Calculations on the (010) surface plane of Ba2ZnAl2 (Immm, No. 71) (13.7 Å thick) with LDA yield a mean density of states in a window of roughly ±0.2 eV centred on EF of 0.841 states/eV per atom. Calculations on the (010) surface of PbGe2F6 (C2/m) (6.9 Å film) with LDA (remark: doubtful: the cells may differ in a second way, such as a distortion that only some of them made, so their differences needn't come from the stated change) yield an electron affinity (EA) of 2.83 eV. Calculations on HgZn4S2Te3 (Cm, No. 8) with PET-OMat-S (machine-learned potential) yield a formation energy from the elements of -0.47 eV per atom. With HSE, we obtain for Pb2HfZr5O14 (Pm, No. 6) (remark: doubtful: it includes the strain energy of another functional's geometry) a ΔE_mix vs. P21/m PbZr3O7 and P21/m PbHf3O7 of 0.771 meV atom⁻¹. With r2SCAN+D3(BJ), we obtain for a 2D sheet of SnGeS2Se2 (Cm, No. 8) (layer count 2) (remark: doubtful) a CBM effective mass of 0.37 m0. Calculations on the (110) surface of TaFe4Al3 (P4/mmm) (10.3 Å film) with GGA-PBEsol yield a mean density of states in a window of roughly ±0.2 eV centred on EF of 0.782 states/eV per atom, a spin polarisation of the electronic states near the Fermi level of -37.75 % and a largest local magnetic moment (spin contribution) of 2.025 Bohr magnetons. Calculations on Mg4NiCu2 (R-3m, No. 166) with LDA (remark: doubtful: it includes the strain energy of another functional's geometry) yield a formation energy from the elements of -0.05 eV per atom. Calculations on Co substituting for Zn (site 2 of 3) in Sr2AuZn4Sn3 (C222) (1 in 12) with r²SCAN yield a mean density of states in a window of roughly ±0.4 eV centred on EF of 0.333 states/eV per atom, a spin polarisation of the electronic states near the Fermi level of -3.80 %, a total spin moment ms of the cell of 1.925 Bohr magnetons and a largest local magnetic moment (spin contribution) of 1.795 Bohr magnetons.